Calculated properties

[r2SCAN+rVV10] a free-standing (111) film of 8 cation layers cut from monoclinic (P21/c) HfO2, with 4 H2O taken up on each face per 49 Å² cell (remark: not checked against measurements; sensitive to the arrangement of H): absolute electrostatic potential energy difference between the vacuum regions on either side of the slab = 0.00 eV, ΔIP vs. bare film (bulk VBM reference, mean of both surfaces) = -1.07 eV
[r2SCAN on r2SCAN+rVV10 geometries] a free-standing (100) film of 6 cation layers cut from polar orthorhombic (Pca21) ZrO2, polar axis c, with 1 H2O taken up on each face per 26 Å² cell (remark: not checked against measurements; sensitive to the arrangement of H): absolute electrostatic potential energy difference between the vacuum regions on either side of the slab = 0.00 eV